H-capped Si(110) (one H per top Si) after extra H uptake of 1.6 per nm², recoil ejection of H from the surface, 1.25 nm² slab at 0 K, outermost H launched along the outward normal, 1 bond to substrate Si
functional: r²SCAN molecular dynamics
remark: this method missed its lab check on differences between elements' cohesive energies; from the kinematics of one elastic head-on hit from behind, so not a sputtering threshold
minimum He ion energy to give the threshold recoil: 5.90 eV
minimum Ne ion energy to give the threshold recoil: 20.9 eV
minimum Ar ion energy to give the threshold recoil: 39.5 eV
minimum Kr ion energy to give the threshold recoil: 80.7 eV
minimum Xe ion energy to give the threshold recoil: 125 eV
minimum electron energy to give the threshold recoil: 1.74 keV